Computed values

Crystal  Space group  Method  Isotropic shear modulus μ (Hill approximation) [GPa]  Young's modulus (Voigt–Reuss–Hill average) [GPa]  Hill-averaged Poisson ratio
C2H7ClN4O4Te  P-1  rVV10  4.53  12.46  0.377